First-principles data

crystal; case; theory; remark; calculated band gap (counting any defect levels) [eV]
rock salt Al0.75Sc0.25N with Gd on 2.08% of the cation sites; stress-free, one quasi-random Al35Sc12GdN48 cell; HSE06 on r²SCAN+rVV10 geometries; "this method missed its lab check; 4f levels left out"; 2.58